At the rVV10 level, Mg2LaPt2 (space group I4/mmm) shows an enthalpy of formation of -0.94 eV per atom.
According to PET-MAD-S 1.6 (machine-learned potential), intermetallic MgTi₂Zr (space group P4mm) has an enthalpy of formation of 0.07 eV per atom.
According to HSE, CsNa2TlCl4 (space group P2/m) has an enthalpy of formation of -1.70 eV per atom.
According to optB88-vdW, cesium calcium phosphide (CsCaP) (space group P6̄2m) has an enthalpy of formation of -0.41 eV per atom.
At the MACE-MPA-0 (machine-learned potential) level, Ca₄NPSe (space group Cmcm) shows an enthalpy of formation of -1.32 eV per atom.
According to MACE-MPA-0 (machine-learned potential), titanium indium nitride (Ti₆In₂N) (space group P4/mmm) has an enthalpy of formation of -0.55 eV per atom.
At the r2SCAN+SOC level, intermetallic Sr₂BaGa (space group P4mm) shows an enthalpy of formation of -0.22 eV per atom.
At the rVV10 level, ordered Ti₀.₈Zr₀.₂SSe (space group P3m1) shows an enthalpy of formation of -1.30 eV per atom.